DFT results

With DFT (r2SCAN), we obtain for an In atom (bonded to 5 O; 3.72 Å from the defect) at interstitial H (charge -1; as a hydroxyl; nearest metals In at 2.6 Å, In at 2.7 Å, In at 2.7 Å, In at 2.8 Å and In at 2.9 Å) in a-In2O3 (remark: not checked against measurements; a learned potential made the glass; it may ionize in a larger cell; metals trap two of the electrons, and in HSE06 such forms are almost never as stable as charge +1; includes a lasting rearrangement of the glass; without the cell's charged background, about 0.2 eV higher per unit of positive charge; with the core hole its sign may differ) an In 1s XPS binding energy shift (initial-state approximation) referenced to the mean of all In sites in the defect-free film of 0.31 eV and an In 1s BE shift (initial state only, same atom, defective minus pristine) of 0.03 eV. Calculations on an O atom (bonded to 3 Si at 1.74 to 1.96 Å; 4.2 Å from the defect's centre; 1.8 Å into the amorphous SiO2 from the interface) at an O vacancy (charge +2; 5.1 Å into the amorphous SiO2 from the interface) in a stack of SiO2 over Si3N4 with r2SCAN ΔSCF on HSE06 geometries (remark: atoms' shifts narrowly missed their lab check; one small model of the interface) yield a defect-induced shift in the O 1s binding energy of the same atom of 2.83 eV. With DFT (r2SCAN), we obtain for Mn substituting for Al at the coincidence interface of RuAl(110) with Ta-terminated WC-type TaN(0001) (substituting on the most open Al site, one solute atom per 1.51 nm², matched at 6:10 surface cells, rotated by 24.7°, TaN strained by 1.6% and -0.5%) (remark: not checked against measurements; an idealized interface, with no sites tried inside the TaN) an E_seg vs. substitutional solute in bulk RuAl (E_seg < 0: segregation favored) of 0.14 eV. With rev-vdW-DF2, we obtain for HCOOH* → COOH* + H* on Ru(0001) at a p-cymene precoverage of 0.6 nm⁻² (1.59 nm² cell, cymene: p-cymene) (remark: not checked against measurements) a ΔE_r (each adsorbed species calculated separately) of -0.86 eV. Calculations on Zn on Sn's site in rutile SnO2 (P42/mnm) (net spin 1 μB at charge -1 and 0 μB at charge -2) with DFT (r2SCAN) (remark: from an extrapolated curve; such values missed their lab check) yield a lattice relaxation energy in charge state -1, starting from the relaxed structure of charge state -2 of 0.43 eV and a S_HR in charge state -1, from the geometry of charge state -2 of 7.6. With r2SCAN+rVV10, we obtain for zinc-blende-type AlN alloyed with Mg and Ge at cation fractions of 8.33% and 8.33%, respectively (zero stress, one Al40Mg4Ge4N48 special quasirandom structure (SQS)) an effective coordination number of nitrogen of 3.9 and an average bond length of N of 1.897 Å. Calculations on the point defect B(i) in rhombohedral molybdenum(IV) sulfide with r2SCAN+rVV10 yield a shortest B–S bond length, q = -2 of 1.71 Å. Calculations on a struck Sb lattice atom in gallium antimonide (F-43m) ([-0.2 -1 -0.57] recoil in a 144-atom cell at 0 K, 4-fold Ga coordination, launched 29° from the vector to a bonded neighbour, initial line of flight passing 1.3 Å from the Ga atom 2.3 Å ahead) with r2SCAN molecular dynamics (remark: not checked against measurements) yield a displacement threshold energy E_d for creating a stable defect of any kind of 13.7 eV and a TDE for Frenkel pair production (PKA or any other atom) of 13.7 eV. With r2SCAN+rVV10, we obtain for antipolar orthorhombic HfO2 (Pbca) with 6.25% of the cations replaced by Gd and 3.12% of the anions by F (zero stress, one Hf30Gd2O62F2 special quasirandom structure (SQS)) an effective coordination number of fluorine of 3.0 and an average bond length of F of 2.205 Å. Calculations on the N(O)–N(O) center in monoclinic zirconium oxide (P2_1/c) (charge +3, spin 1/2, on the O site with 3 Zr at a mean 2.09 Å and the O site with 3 Zr at a mean 2.09 Å, about C1 symmetry, nucleus: O with 4 Zr at 2.13 to 2.33 Å, 2.83 Å from the atom with the most spin) with r2SCAN on HSE06 geometries (remark: in a test radical the isotropic part was over 25% off the all-electron value) yield a ¹⁷O A_iso of -3.54 MHz and an anisotropic ¹⁷O hyperfine coupling constant b (A∥ = a + 2b) of -2.47 MHz. With r2SCAN-D4//ωB97X-D3(BJ), we obtain for the gas-phase dissociation Ti(C5Me5)H3 → TiH3 + C5Me5 (remark: not checked against measurements) a bond dissociation energy at 0 K of 3.92 eV. With ωB97M-V/SMD//B3LYP-D4, we obtain for Si–O bond cleavage in Si(OH)3-OSi(NH2)3 (silicon oxynitride cluster model) via acid hydrolysis with H3O⁺ in water (extra explicit waters: 3, etchant: 1 M, mechanism: associative) (remark: this method missed its lab check) a gas-phase electronic energy term in the Gibbs free energy barrier ΔG‡ at 25 °C of 135.4 kJ mol⁻¹, an implicit-solvent correction to the activation free energy at 25 °C of -41.6 kJ mol⁻¹, a zero-point component ΔE_ZPE of the Gibbs activation energy at 25 °C of 0.4 kJ mol⁻¹, a thermal enthalpy part of the Gibbs energy barrier at 25 °C of 1.1 kJ mol⁻¹ and an entropy term (-TΔS) of the free energy barrier at 25 °C of -2.9 kJ mol⁻¹. Calculations on an intermediate of the gas-phase ligand exchange Sc(Me-amd)Cp2 + AlH3 → ScHCp2 + AlH2(Me-amd) (singlet, with both the old and the new bonds; Me-amd: N,N'-dimethylacetamidinate) with ωB97X-D3(BJ) yield a ΔS(298 K, 1 bar) relative to separated reactants of -184.2 J/(mol K), a Sc–Al distance for the extra bond between the two reactants of 3.17 Å, a Sc–Al Mayer BO (additional inter-reactant bond) of 0.23 and a total Hirshfeld charge of the reactant 1 fragment of 0.19 e. Calculations on B on Al's site next to Sc on Al's site in wurtzite AlN (P63mc) (charge +1, spin 1/2, about Cs symmetry, nucleus: Al with 4 N at 1.87 to 1.93 Å, 1.93 Å from the atom with the most spin) with hybrid DFT (HSE06) (remark: the isotropic part lacks core polarization) yield a ²⁷Al Fermi contact coupling A_iso of -23.5 MHz and a b(²⁷Al) = (A_∥ − A_iso)/2 of 1.13 MHz. Calculations on the reaction SiH2F* → SiHF* + H* on Ni/Si-terminated NiSi(010) (axes b < a < c) with harmonic transition-state theory on RPBE//rev-vdW-DF2 (remark: a bond is so stretched that an adsorbate may be little more than its pieces; the saddle has no imaginary mode on a rigid slab; the barrier may be too low, as DFT didn't follow the whole path) yield a log10 of the forward rate constant in s⁻¹ at 200 °C of 10.8, a log10 of the forward rate constant in s⁻¹ at 300 °C of 11.2 and a log10 of the forward rate constant in s⁻¹ at 400 °C of 11.4. Calculations on the reaction in which HF, acting with the H3O⁺ cation, splits the Y–O bond of Y(OH)2(H2O)–OSi(OH)3 (a cluster model of yttrium silicate) in water (with 3 extra waters treated explicitly, 1 mol L⁻¹ preassembled etchant, metal first coordinates the incoming group) with ωB97M-V/C-PCM//B3LYP-D4 (remark: this method missed its lab check; the change with temperature is unreliable; the metal has fewer neighbors than in many solids, so may react far more easily than its film; the metal may hold too few waters; ωB97M-V's barriers on metals are below measured ones; forms with a further bridge, which can be much lower, were left out) yield a base-10 logarithm of the per-bond Eyring rate in s⁻¹ at 80 °C and a pre-associated etchant concentration of 1 mol L⁻¹ of 6.5.